r²SCAN with HSE06 band edges run on InGaN2 (Pmc21), O on N's site, site 2b at 0.5 0.36 0.14, in equilibrium with the phases into which the crystal would decompose finished: E_form at the VBM (q = +1) = -1.32 eV, E_form at the VBM (q = 0) = 0.25 eV
r²SCAN with HSE06 band edges run on ZnCd2S3 (Imm2), substitutional nitrogen impurity at the sulfur site, Wyckoff position 2b at (0, 0.5, 0.72), most favourable chemical potential limit for the defect finished: E_form at the VBM (q = +3) = 3.21 eV, E_form at the VBM (q = +2) = 2.88 eV, E_form at the VBM (q = 0) = 3.44 eV, E_form at the VBM (q = -1) = 3.90 eV
r²SCAN+rVV10 with HSE06 band edges run on In2Te2Se (Cc), tellurium vacancy, Wyckoff site 4a, (x, y, z) = (0.15, 0.28, 0.9), atomic chemical potentials minimizing the defect formation energy (remark: further charges may be stable) finished: E_form at the VBM (q = +2) = 1.16 eV, E_form at the VBM (q = 0) = 1.83 eV, E_form at the VBM (q = -1) = 2.98 eV, E_form at the VBM (q = -2) = 4.14 eV, E_form at the VBM (q = -3) = 6.41 eV
r²SCAN with HSE06 band edges run on HfZr3O8 (I-42m), interstitial O, in the growth that favours it most (remark: further charges may be stable) finished: E_form at the VBM (q = 0) = 3.03 eV, E_form at the VBM (q = -2) = 7.49 eV
r²SCAN with HSE06 band edges run on ordered Mg0.5Cd0.25Zn0.25S (I-42m), zinc vacancy, in the growth environment that most promotes this defect (remark: further charges may be stable) finished: E_form at the VBM (q = +4) = 1.43 eV, E_form at the VBM (q = +3) = 1.19 eV, E_form at the VBM (q = +2) = 1.21 eV, E_form at the VBM (q = 0) = 2.85 eV, E_form at the VBM (q = -1) = 3.82 eV, E_form at the VBM (q = -2) = 5.77 eV
r²SCAN with HSE06 band edges run on Ca6K2Si4O15 (P2/c), potassium vacancy, in the growth environment that most promotes this defect (remark: further charges may be stable) finished: E_form at the VBM (q = 0) = 1.78 eV, E_form at the VBM (q = -1) = 3.29 eV
r²SCAN+rVV10 with HSE06 band edges run on zinc-blende InSb, antimony antisite on the indium site, in the growth environment that most promotes this defect (remark: further charges may be stable) finished: E_form at the VBM (q = +2) = 0.72 eV, E_form at the VBM (q = +1) = 0.88 eV
r²SCAN with HSE06 band edges run on La2Si2O7 (P1), substitutional arsenic impurity at the silicon site, Wyckoff site 1a, (x, y, z) = (0.46, 0.87, 0.05), atomic chemical potentials minimizing the defect formation energy finished: E_form at the VBM (q = +1) = -2.39 eV, E_form at the VBM (q = 0) = 1.70 eV, E_form at the VBM (q = -1) = 4.62 eV, E_form at the VBM (q = -2) = 10.63 eV, E_form at the VBM (q = -3) = 16.27 eV